At the MACE-MPA-0 (machine-learned potential) level, Ag<sub>5</sub>CuSn<sub>2</sub> (Pmm2) (+1.5% strain applied along the [100] axis) shows an energy relative to the unstrained cell of 0.655 meV/atom and a uniaxial stress, positive in tension of 0.731 GPa.
At the r2SCAN level, ordered In<sub>0.25</sub>Ga<sub>0.25</sub>Al<sub>0.5</sub>P (P3m1) (ε<sub>biax</sub> = +3% in the (0001) plane) shows an energy relative to the unstrained cell of 21.33 meV/atom and a mean in-plane stress, positive in tension of 5.042 GPa.
At the PBEsol level, A-type lanthanum oxide (ε<sub>biax</sub> = -1.5% in the (0001) plane) shows an energy relative to the unstrained cell of 5.682 meV/atom and a mean in-plane stress, positive in tension of -3.761 GPa.
At the MACE-MPA-0 (machine-learned potential) level, ZrTiNbN3 (Imm2) (+0.8% biaxial strain in the (001) plane) shows an energy relative to the unstrained cell of 1.677 meV/atom and a mean in-plane stress, positive in tension of 3.038 GPa.
According to r2SCAN, ordered Zr<sub>0.5</sub>Ti<sub>0.5</sub>NbN<sub>2</sub> (R3m) (ε<sub>biax</sub> = -2% in the (0001) plane) (remark: doubtful) has an energy relative to the unstrained cell of 12.94 meV/atom.
According to r2SCAN, WTiO<sub>4</sub> (Cmmm) (+2% biaxial strain parallel to (010), zero out-of-plane strain) (remark: doubtful: it includes the strain energy of another functional's geometry) has an energy relative to the unstrained cell of 32.15 meV/atom.
At the MACE-MPA-0 (machine-learned potential) level, BaPbZr<sub>2</sub>O<sub>6</sub> (Pmm2) (sheared by +4.5% between the [001] and [100] axes) shows an energy relative to the unstrained cell of 5.068 meV/atom and a shear stress of 2.391 GPa.
At the WC level, rock-salt lanthanum nitride (Fm-3m) (sheared by +3% between the [110] and [001] axes) shows an energy relative to the unstrained cell of 3.599 meV/atom and a shear stress of 2.109 GPa.
According to PET-MAD-S 1.6 (machine-learned potential), In4AlGa3N7P (Pm) (+4.5% biaxial strain in the (001) plane) has an energy relative to the unstrained cell of 39.74 meV/atom and a mean in-plane stress, positive in tension of 9.631 GPa.
According to rigid-ion Morse (force field), tetragonal calcium titanate (uniaxial [100] strain of +2.25%, laterally clamped) has an energy relative to the unstrained cell of 5.171 meV/atom and a uniaxial stress, positive in tension of 6.375 GPa.
At the MACE-MPA-0+D3(BJ) (machine-learned potential) level, B<sub>3</sub>P<sub>2</sub>As (I-4m2) (-0.5% strain applied along the [100] axis) shows an energy relative to the unstrained cell of 0.228 meV/atom and a uniaxial stress, positive in tension of -1.201 GPa.
According to r2SCAN+D3(BJ)-ATM, ZrTi3O8 (Cm) (+2.4% biaxial strain in the (100) plane, other dimensions held) has an energy relative to the unstrained cell of 17.59 meV/atom and a mean in-plane stress, positive in tension of 8.758 GPa.
According to PBEsol, ordered Sn<sub>0.5</sub>Si<sub>1.5</sub>GeC (Pmm2) (ε<sub>biax</sub> = +2.4% in the (001) plane) (remark: doubtful) has an energy relative to the unstrained cell of 7.381 meV/atom.
At the r2SCAN+D3(BJ) level, tellurium (Te) (Pm-3m) (ε<sub>biax</sub> = -3.6% in the (001) plane) (remark: doubtful: it includes the strain energy of another functional's geometry) shows an energy relative to the unstrained cell of 11.81 meV/atom.
At the CHGNet 0.3.0 (machine-learned potential) level, zirconium nitride (ZrN) (P6<sub>3</sub>/mmc) (+0.75% strain applied along the [11-20] axis) shows an energy relative to the unstrained cell of 0.339 meV/atom and a uniaxial stress, positive in tension of 1.180 GPa.
According to GFN1-xTB (tight binding), ordered Sn<sub>0.25</sub>Si<sub>0.75</sub>C (P-43m) (ε<sub>biax</sub> = -1% in the (111) plane) has an energy relative to the unstrained cell of 3.244 meV/atom and a mean in-plane stress, positive in tension of -4.515 GPa.
At the PBE level, tetragonal perovskite lead titanate (ε<sub>biax</sub> = -2% in the (110) plane) shows an energy relative to the unstrained cell of 6.233 meV/atom and a mean in-plane stress, positive in tension of -3.494 GPa.
At the PBEsol level, ordered Rb<sub>2</sub>K<sub>0.5</sub>Na<sub>0.5</sub>AuO (P4/mmm) (-4.5% biaxial strain parallel to (001), zero out-of-plane strain) (remark: doubtful) shows an energy relative to the unstrained cell of 21.94 meV/atom.
According to PET-MAD-S 1.6+D3(BJ) (machine-learned potential), WSSe (Pm) (ε<sub>biax</sub> = -2.4% in the (001) plane) has an energy relative to the unstrained cell of 19.37 meV/atom and a mean in-plane stress, positive in tension of -6.772 GPa.
At the WC level, KNaGeAs<sub>2</sub> (Ima2) (ε<sub>biax</sub> = -0.5% in the (001) plane) shows an energy relative to the unstrained cell of 0.219 meV/atom and a mean in-plane stress, positive in tension of -0.259 GPa.
At the PET-OMat-S (machine-learned potential) level, Li2TaOsO6 (R3) (+2.4% biaxial strain in the (0001) plane) shows an energy relative to the unstrained cell of 7.603 meV/atom and a mean in-plane stress, positive in tension of 4.756 GPa.
According to PBE+D3(BJ), GaNbS<sub>4</sub> (P2/m) (ε<sub>biax</sub> = -0.5% in the (100) plane) has an energy relative to the unstrained cell of 0.623 meV/atom and a mean in-plane stress, positive in tension of -0.832 GPa.
At the rigid-ion Morse (force field) level, ScAlO3 (C2/m) (+1.6% biaxial strain in the (001) plane, other dimensions held) shows an energy relative to the unstrained cell of 7.391 meV/atom and a mean in-plane stress, positive in tension of 6.543 GPa.
At the PET-OMat-S (machine-learned potential) level, Be<sub>4</sub>La<sub>2</sub>YScO<sub>10</sub> (P1) (-2% strain applied along the [001] axis) shows an energy relative to the unstrained cell of 1.698 meV/atom and a uniaxial stress, positive in tension of -2.292 GPa.
According to PBEsol, ordered Ge<sub>0.25</sub>Si<sub>0.75</sub>O<sub>2</sub> (P2/m) (+1% strain applied along the [100] axis) has an energy relative to the unstrained cell of 0.628 meV/atom and a uniaxial stress, positive in tension of 2.743 GPa.
According to GFN1-xTB (tight binding), a nanosheet of molybdenum diselenide (MoSe<sub>2</sub>) (uniaxial strain of +1.2% in the sheet plane, transverse to the shortest primitive vector) has an energy relative to the unstrained cell of 1.061 meV/atom and a uniaxial stress, positive in tension of 0.852 N/m.
At the MACE-MPA-0 (machine-learned potential) level, ordered Sn<sub>0.5</sub>Ge<sub>0.5</sub>Sb<sub>2</sub>Te<sub>4</sub> (C2/m) (ε<sub>biax</sub> = -0.8% in the (100) plane) shows an energy relative to the unstrained cell of 0.510 meV/atom and a mean in-plane stress, positive in tension of -0.321 GPa.
According to EAM (force field), Zr<sub>2</sub>FePt<sub>3</sub> (R-3m) (sheared by +1.8% between the [0001] and [1-100] axes) has an energy relative to the unstrained cell of 0.845 meV/atom and a shear stress of 0.918 GPa.
According to MACE-MPA-0 (machine-learned potential), In5AlP6 (P-4m2) (+1.2% uniaxial strain along [001]) has an energy relative to the unstrained cell of 0.625 meV/atom and a uniaxial stress, positive in tension of 0.664 GPa.
At the PET-OMAD-S (machine-learned potential) level, Si2GeSn (P-4m2) (-1.6% uniaxial strain along [110]) shows an energy relative to the unstrained cell of 1.242 meV/atom and a uniaxial stress, positive in tension of -1.020 GPa.
According to MACE-MPA-0+D3(BJ) (machine-learned potential), TiSn<sub>3</sub>Se<sub>8</sub> (P-3m1) (-1% strain applied along the [1-100] axis) has an energy relative to the unstrained cell of 0.666 meV/atom and a uniaxial stress, positive in tension of -0.864 GPa.
According to GFN1-xTB (tight binding), h-boron nitride (P6<sub>3</sub>/mmc) (+3.6% strain applied along the [1-100] axis) has an energy relative to the unstrained cell of 27.40 meV/atom and a uniaxial stress, positive in tension of 26.22 GPa.